Task: estimate the r²SCAN+rVV10 result for C6H6N10O10 (P21/c).
Answer: conduction-band density-of-states effective mass 12 mₑ, NC (300 K) 1e+21 cm^-3, energy of the next conduction band above the lowest one 0.00 eV, hole effective mass 13 mₑ, density-of-states mass md* for holes 12 mₑ and effective valence band density of states (300 K) 1e+21 cm^-3

Q: What does DFT (r2SCAN) give for Sc4TaCo5 (P4/mmm)?
A: The N(EF) including spin-orbit coupling is 0.39 per eV per atom and the cohesive energy including spin-orbit coupling is 4.96 eV per atom.

Q: What does DFT (r2SCAN) give for Hf2TaNi9 (P4/mmm)?
A: The formation enthalpy is -0.36 eV per atom.

Q: What does DFT (r2SCAN) give for ZrPdAs (Pmmn)?
A: The product of resistivity and electron mean free path along the least favourable axis is 56.8 ×10⁻¹⁶ Ω m².